Calculated properties

With DFT (r2SCAN), we obtain for Li2MgZnH6 in R3, #146 (at 3 GPa) an a of 4.758 Å, a c of 12.77 Å, a ρ of 2.181 g/cm3, an average nearest-neighbor distance of 1.819 Å, a shortest Li–X distance (X in the first shell) of 1.851 Å and a longest Li bond length in the first coordination shell of 2.017 Å.
Calculations on Mg2HgZn2Se5 in I-4m2, #119 (at 0.5 GPa) with DFT (r2SCAN) yield an a of 4.131 Å, a c of 29.52 Å, a ρ of 5.107 g/cm3, an average nearest-neighbor distance of 2.512 Å, a shortest Hg–X distance (X in the first shell) of 2.652 Å and a longest Hg bond length in the first coordination shell of 2.652 Å.
Calculations on ZnAl in R-3m, #166 with DFT (r2SCAN) yield an a of 2.785 Å, a c of 27.23 Å, a ρ of 5.033 g/cm3 and an average nearest-neighbor distance of 2.752 Å.
With DFT (r2SCAN), we obtain for ZrPdZn2 in Imm2, #44 an a of 4.486 Å, a b-axis lattice constant of 4.489 Å, a c of 6.379 Å, a ρ of 8.488 g/cm3, an average nearest-neighbor distance of 2.752 Å and a mean interatomic distance between zirconium and its 8 nearest neighbouring atoms of 2.753 Å.
Calculations on SrBiS2Cl in C2/m, #12 with DFT (r2SCAN) yield an a of 13.98 Å, a b-axis lattice constant of 4.111 Å, a c of 10.23 Å, a ρ of 4.478 g/cm3, an average nearest-neighbor distance of 2.734 Å and a conventional unit-cell parameter β of 91.72 deg.
Calculations on CaZn3SeTe3 in R3m, #160 (biaxial ε_∥ = -0.8%, (0001) plane) with DFT (r2SCAN) yield an a of 4.348 Å, a c of 43.93 Å, a ρ of 4.835 g/cm3, an average nearest-neighbor distance of 2.617 Å, a shortest Zn–X distance (X in the first shell) of 2.463 Å and a longest Zn bond length in the first coordination shell of 2.669 Å.
Calculations on Rh2NiInB in P4/mmm, #123 with DFT (r2SCAN) yield an a of 4.109 Å, a c of 3.887 Å, a ρ of 9.873 g/cm3 and an average nearest-neighbor distance of 2.165 Å.
With DFT (r2SCAN), we obtain for CdHg4SeTe4 in R3m, #160 (biaxial ε_∥ = +1.5%, (11-20) plane) an a of 4.633 Å, a c of 56.92 Å, a ρ of 7.185 g/cm3, an average nearest-neighbor distance of 2.802 Å, a shortest Hg–X distance (X in the first shell) of 2.762 Å and a longest Hg bond length in the first coordination shell of 2.870 Å.
Calculations on Hf2N2S in P-3m1, #164 (+1.5% uniaxial strain parallel to [0001]) with DFT (r2SCAN) yield an a of 3.558 Å, a c of 6.496 Å, a ρ of 9.725 g/cm3, an average nearest-neighbor distance of 2.246 Å, a shortest S–X distance (X in the first shell) of 2.819 Å and a longest S bond length in the first coordination shell of 3.146 Å.
Calculations on VMo3Cu4Al4 in I4mm (at 8 GPa) with DFT (r2SCAN) yield an a of 4.366 Å, a c of 16.70 Å, a ρ of 7.312 g/cm3, an average nearest-neighbor distance of 2.516 Å, a shortest V–X distance (X in the first shell) of 2.511 Å and a longest V bond length in the first coordination shell of 3.088 Å.
Calculations on NbSnS2Se2 in P-3m1, #164 with r2SCAN+D3(BJ) yield an a of 3.583 Å, a c of 12.10 Å, a ρ of 5.351 g/cm3, an average nearest-neighbor distance of 2.583 Å, a shortest Nb–X distance (X in the first shell) of 2.616 Å and a longest Nb bond length in the first coordination shell of 2.616 Å.
With DFT (r2SCAN), we obtain for SrNiSi2 in R3m, #160 an a of 3.912 Å, a c of 17.46 Å, a ρ of 4.359 g/cm3 and an average nearest-neighbor distance of 2.540 Å.
With hybrid DFT (HSE06), we obtain for Pb5Se4Te in R-3m, #166 (biaxial ε_∥ = +1%, (0001) plane) an a of 4.455 Å, a c of 53.50 Å, a ρ of 8.013 g/cm3, an average nearest-neighbor distance of 3.116 Å, a shortest Pb–X distance (X in the first shell) of 3.099 Å and a longest Pb bond length in the first coordination shell of 3.235 Å.
Calculations on MgZnSe2 in R-3m, #166 (biaxial ε_∥ = -2%, (0001) plane) with DFT-PBEsol yield an a of 3.719 Å, a c of 18.83 Å, a ρ of 5.469 g/cm3, an average nearest-neighbor distance of 2.641 Å, a shortest Mg–X distance (X in the first shell) of 2.699 Å and a longest Mg bond length in the first coordination shell of 2.699 Å.
With DFT (r2SCAN), we obtain for TaNbMo4 in P-3m1, #164 an a of 4.499 Å, a c of 5.584 Å, a ρ of 11.16 g/cm3 and an average nearest-neighbor distance of 2.752 Å.
Calculations on NiAl in Imma, #74 with DFT-PBEsol yield an a of 3.417 Å, a b-axis lattice constant of 3.513 Å, a c of 7.900 Å, a ρ of 6.000 g/cm3 and an average nearest-neighbor distance of 2.451 Å. Measurements on NiAl (B2, Pm-3m) find a density of 5.9 g/cm³ (approximate).